First-principles data

compound	case	method	N vib. freq. (fixed host, min. of 3 modes) [cm-1]	N local vibrational mode (LVM) frequency, middle of three, host frozen [cm-1]	highest of the three vibrational frequencies of N (host atoms fixed) [cm-1]
N_i beneath the ferromagnetic Co(0001) surface	the most weakly bound atom of an adsorbed layer of 4.2 N atoms/nm² (2 per cell), with the others left on the surface, most stable site 2.15 to 4.3 Å deep	rev-vdW-DF2	559	569	582